Compound & Symmetry & Method & Result \\
\hline
Sc$_6$GaP$_2$ & Immm & r2SCAN & mean Bader atomic volume of scandium 15.4 Å^3; mean Bader atomic volume of gallium 33.2 Å^3; mean Bader atomic volume of phosphorus 26.2 Å^3 \\
NSe$_2$Cl$_3$ & P2$_1$/c & r2SCAN+rVV10 & mean Bader atomic volume of nitrogen 15.7 Å^3; mean Bader atomic volume of selenium 21.4 Å^3; mean Bader atomic volume of chlorine 29.8 Å^3 \\